DFT results

We ran hybrid DFT (HSE06) on the (001) face of CoNi4 in I4/m (3.5 Å film) (remark: doubtful: the cells may be in different spin or electronic states, so their differences needn't come from the stated change) and found that its WF is 4.36 eV.
We ran PBEsol+DMFT on a Lu_Pt center in half-Heusler TiPtGe (6.25% Lu) and found that its largest long-lived d-shell local moment in the paramagnetic state is 0.670 μB and its largest instantaneous d-shell magnetic moment is 1.650 μB.
When a Mg_Cu center in CuInTe2 (copper indium telluride) in Pmn21 (1 in 8) is calculated with hybrid DFT (HSE06), the calculated largest energy gap near the Fermi level is 0.397 eV and the calculated HOMO-LUMO energy gap ΔEHL is 0.000 eV. Experimentally, undoped CuInTe2 (chalcopyrite, I-42d) has a band gap of 0.95 eV (298 K).
When the (010) face of ZrTa5C6 in Cmmm (6.7 Å film) is calculated with mTASK, the WF is 2.66 eV.
When ordered Sc0.8Ga0.2N in Immm is calculated with hybrid DFT (HSE06), the calculated smallest direct gap is 1.904 eV.
When NiCu2Al3 in P4/mmm is calculated with r2SCAN+rVV10, the ΔHf is -0.37 eV atom⁻¹.
We ran hybrid DFT (HSE06) on the (100) surface of CaNi2SiAs in I4mm (4.0 Å film) and found that its calculated energy band gap is 0.00 eV.
We ran DFT (PBEsol) on CaPd3Au2 in P6/mmm and found that its mean density of states in a window of roughly ±0.4 eV centred on EF is 0.570 states/eV per atom, its GH is 52.56 GPa, its aggregate Young's modulus Y (VRH) is 139.0 GPa, its elastic stiffness constant C11 is 185.9 GPa, its elastic stiffness constant C12 is 90.37 GPa and its elastic stiffness constant C13 is 89.34 GPa.
When a Ca_Pt^{×} center in CaPt3B in P-6m2 (30-atom cell, from the pure elements) is calculated with DFT (PBEsol), the defect formation energy is 2.08 eV.
When MgLaCuZn in F-43m is calculated with hybrid DFT (HSE06) (remark: doubtful: it includes the strain energy of another functional's geometry), the ΔHf is -0.27 eV atom⁻¹.
When a S_N center in Ti3FeN in Cmcm (1 in 6) is calculated with DFT (r2SCAN), the energy of substitution is 1.85 eV.
When a sheet of Sn2GeS2Se4 is calculated with WC, the hole effective mass (harmonic mean over directions) is 0.383 m_e.
We ran EV93 on a neutral In vacancy (site 3 of 3) in In3GaAl4As8 in Cm (32-atom cell) and found that its total spin magnetic moment of the cell is 1.094 μB and its maximum atom-resolved spin moment is 0.310 μB.
When a N_i^{×} center in ZrWN2 in P-6m2 (32-atom cell, from the pure elements) is calculated with hybrid DFT (HSE06) (remark: doubtful: it includes the strain energy of another functional's geometry), the defect formation energy is -1.40 eV.
When an As_Te center (next to 2 Cu) in YCuTe2 in P2/m (1 in 16) is calculated with PET-MAD-S 1.6+D3(BJ) (machine-learned potential), the energy of substitution is 0.62 eV.
When an As_N center in Hf2InN in R-3m (1 in 7) is calculated with MACE-MPA-0 (machine-learned potential), the energy of substitution is 3.37 eV.
When the (100) surface of Ti4VIr3 in I4/mmm (4.3 Å film) is calculated with DFT (r2SCAN), the WF is 4.34 eV.
When the (100) surface of NiHfAs2 in P4/nmm (7.6 Å film) is calculated with hybrid DFT (HSE06), the WF is 4.67 eV.
When a P_Mg center in NiAs-type magnesium telluride (1 in 24) is calculated with vdW-DF2 (remark: doubtful: the cell isn't fully relaxed), the energy of substitution is 3.44 eV.
When a neutral Y vacancy (site 2 of 2) in Y2Au2Sn in P42/mnm (40-atom cell, from the pure elements) is calculated with DFT (r2SCAN) (remark: doubtful: a label or description may not fit the structure that was computed), the defect formation energy is 3.10 eV.
When a Ni_Fe center in MnZnFe4O8 in F-43m (1 in 8) is calculated with DFT (r2SCAN) (remark: doubtful: the average over energy may be far from the value at the Fermi level itself, and can even change the other way), the mean density of states in a window of roughly ±0.4 eV centred on EF is 0.266 states/eV per atom and the spin polarization P close to the Fermi level is 71.22 %.
When the (100) surface of Ca2BiF in P4/nmm (11.6 Å film) is calculated with optB88-vdW, the surface energy γ is 0.80 J/m2.
When RuCd6 in Fm-3m is calculated with PET-OMat-S (machine-learned potential), the GH is 31.46 GPa, the aggregate Young's modulus Y (VRH) is 82.90 GPa, the elastic stiffness constant C11 is 101.8 GPa, the elastic stiffness constant C12 is 62.74 GPa, the elastic stiffness constant C44 is 43.31 GPa and the max. Γ phonon freq. (computed cell) is 183.1 1/cm.
When a P_Se center in Hf2SnS4Se2 in P-3m1 (1 in 8) is calculated with r2SCAN+D3(BJ) (remark: doubtful: the moment doesn't fit the electron count, so bands are partly filled on this k-mesh), the calculated largest energy gap near the Fermi level is 0.521 eV and the calculated HOMO-LUMO energy gap ΔEHL is 0.000 eV.